DFT results

RPBE on r²SCAN geometries gives solute Mg atoms in tantalum mononitride (space group P-62m) (chemical-potential range limited by precipitation of the pure elements or by vacancies forming spontaneously, without other compounds as competing phases) (remark: the same calculation in r2SCAN missed its lab check; may not be converged with the cell's size; this route is in doubt) a Q (V_Ta mechanism, equilibrium, Ta-rich, from the most stable site) of 6.31 eV and a Q (V_Ta mechanism, equilibrium, N-rich, from the most stable site) of 4.34 eV.
RPBE on r²SCAN geometries gives solute Cr atoms in ditantalum carbide (space group P-3m1) (chemical-potential range limited by precipitation of the pure elements or by vacancies forming spontaneously, without other compounds as competing phases) (remark: the same calculation in r2SCAN missed its lab check) a Q (V_Ta mechanism, equilibrium, Ta-rich, from the most stable site) of 7.93 eV and a Q (V_Ta mechanism, equilibrium, C-rich, from the most stable site) of 6.94 eV.